Simulation summary

compound, symmetry, case, functional, remark, result
β-Si3N4, P63/m, "Mg on Si's site next to Si on N's site, charge -2, spin 1/2, on the N site with 3 Si at a mean 1.74 Å, about Cs symmetry, nucleus: N with 2 Si at 1.64 to 1.65 Å and 1 Mg at 1.89 Å, 3.68 Å from the atom with the most spin", DD-PBE0 on HSE06 geometries, -, isotropic ¹⁴N hyperfine coupling a 4.76 MHz; axial ¹⁴N hyperfine coupling b (A∥ = a + 2b) 0.70 MHz; quadrupole coupling eQVzz/h of ¹⁴N 1.69 MHz; net spin on the atom (in its Voronoi cell) 0.016 electrons
GaN, -, "complex formed by Ge substituting for Ga and Li substituting for Ga, charge +1, spin 1, about C1 symmetry, nucleus: N with 3 Ga at 1.94 to 1.95 Å and 1 Li at 2.33 Å, with the most spin", PBEsol on HSE06 geometries, -, isotropic ¹⁴N hyperfine coupling a 7.58 MHz; axial ¹⁴N hyperfine coupling b (A∥ = a + 2b) 10.7 MHz; quadrupole coupling eQVzz/h of ¹⁴N 1.58 MHz; net spin on the atom (in its Voronoi cell) 0.495 electrons
h-BN, -, "complex formed by C substituting for N and a vacancy on the N sublattice, at the measured lattice, charge +1, spin 1/2, about Cs symmetry, nucleus: N with 3 B at 1.44 to 1.45 Å, 2.58 Å from the atom with the most spin", r2SCAN on HSE06 geometries, in a test radical the isotropic part was over 25% off the all-electron value, isotropic ¹⁴N hyperfine coupling a 1.56 MHz; axial ¹⁴N hyperfine coupling b (A∥ = a + 2b) 1.52 MHz
AlN, -, "complex formed by Ca substituting for Al and Sc substituting for Al, charge 0, spin 1/2, about C1 symmetry, nucleus: N with 4 Al at 1.85 to 1.90 Å, 2.78 Å from the atom with the most spin", r2SCAN on HSE06 geometries, in a test radical the isotropic part was over 25% off the all-electron value, isotropic ¹⁴N hyperfine coupling a 5.38 MHz; axial ¹⁴N hyperfine coupling b (A∥ = a + 2b) 4.06 MHz
monoclinic Ga2O3, -, "complex formed by Li substituting for Ga and N substituting for O, charge +1, spin 1, on the Ga site with 4 O at a mean 1.84 Å and the O site with 3 Ga at a mean 1.91 Å, about C1 symmetry, nucleus: N with 1 O at 1.27 Å, 1 Ga at 2.20 Å and 1 Li at 2.36 Å, part of the defect and with the most spin", DD-PBE0 on HSE06 geometries, -, isotropic ¹⁴N hyperfine coupling a 30.5 MHz; axial ¹⁴N hyperfine coupling b (A∥ = a + 2b) -20.1 MHz; quadrupole coupling eQVzz/h of ¹⁴N 2.02 MHz; net spin on the atom (in its Voronoi cell) 1.402 electrons
InP, -, "complex formed by N substituting for P and a P-on-In antisite, charge +1, spin 1/2, about C3v symmetry, nucleus: N with 3 In at 2.21 Å, part of the defect and with the most spin", DD-PBE0 on HSE06 geometries, this charge is never the stable one, isotropic ¹⁴N hyperfine coupling a 27.9 MHz; axial ¹⁴N hyperfine coupling b (A∥ = a + 2b) 35.0 MHz; quadrupole coupling eQVzz/h of ¹⁴N 2.30 MHz; net spin on the atom (in its Voronoi cell) 0.792 electrons
sinoite (N2OSi2), -, "Mn substituting for Si, charge +1, spin 1, about C1 symmetry, nucleus: N with 1 Mn at 1.75 Å and 2 Si at 1.75 to 1.77 Å, 1.75 Å from the atom with the most spin", r2SCAN on HSE06 geometries, in a test radical the isotropic part was over 25% off the all-electron value, isotropic ¹⁴N hyperfine coupling a -2.88 MHz; axial ¹⁴N hyperfine coupling b (A∥ = a + 2b) -1.18 MHz
A-La2O3, -, "complex formed by Ge substituting for La and N substituting for O, charge +3, spin 1/2, on the O site with 4 La at a mean 2.39 Å, about C1 symmetry, nucleus: N with 1 O at 1.35 Å, 1 Ge at 1.91 Å and 2 La at 2.71 to 2.86 Å, part of the defect and with the most spin", DD-PBE0 on HSE06 geometries, -, isotropic ¹⁴N hyperfine coupling a 26.6 MHz; axial ¹⁴N hyperfine coupling b (A∥ = a + 2b) 32.8 MHz; net spin on the atom (in its Voronoi cell) 0.633 electrons
HfO4Si, "I41/amd, #141", "complex formed by N substituting for O and Y substituting for Hf, charge 0, spin 1, about Cs symmetry, nucleus: N with 1 Si at 1.77 Å, 1 Hf at 2.23 Å and 1 Y at 2.68 Å, part of the defect and with the most spin", DD-PBE0 on HSE06 geometries, -, isotropic ¹⁴N hyperfine coupling a 19.8 MHz; axial ¹⁴N hyperfine coupling b (A∥ = a + 2b) -21.1 MHz; quadrupole coupling eQVzz/h of ¹⁴N -5.40 MHz; net spin on the atom (in its Voronoi cell) 1.699 electrons
monoclinic HfO2, "P21/c, #14", "complex formed by In substituting for Hf and N substituting for O, charge -1, spin 1/2, on the O site with 3 Hf at a mean 2.08 Å, about C1 symmetry, nucleus: N with 2 Hf at 2.10 to 2.16 Å and 1 In at 2.11 Å, part of the defect and with the most spin", r2SCAN on HSE06 geometries, this charge is never the stable one; in a test radical the isotropic part was over 25% off the all-electron value, isotropic ¹⁴N hyperfine coupling a 45.6 MHz; axial ¹⁴N hyperfine coupling b (A∥ = a + 2b) 37.8 MHz
monoclinic O2Zr, "P21/c, #14", "complex formed by N substituting for O and Ti substituting for Zr, charge 0, spin 1/2, on the O site with 3 Zr at a mean 2.09 Å, about C1 symmetry, nucleus: N with 1 Ti at 1.96 Å and 2 Zr at 2.18 to 2.24 Å, part of the defect and with the most spin", DD-PBE0 on HSE06 geometries, this charge is never the stable one, isotropic ¹⁴N hyperfine coupling a 17.4 MHz; axial ¹⁴N hyperfine coupling b (A∥ = a + 2b) 35.9 MHz; quadrupole coupling eQVzz/h of ¹⁴N 6.01 MHz; net spin on the atom (in its Voronoi cell) 0.846 electrons
Ge, -, "complex formed by substitutional C and substitutional N, at the measured lattice, charge -2, spin 1/2, about C1 symmetry, nucleus: N with 1 C at 1.24 Å and 1 Ge at 1.86 Å, part of the defect, 4.2 Å from the atom with the most spin", PBEsol on HSE06 geometries, probably depends on the cell's size, isotropic ¹⁴N hyperfine coupling a 1.38 MHz; axial ¹⁴N hyperfine coupling b (A∥ = a + 2b) 0.01 MHz; net spin on the atom (in its Voronoi cell) 0.001 electrons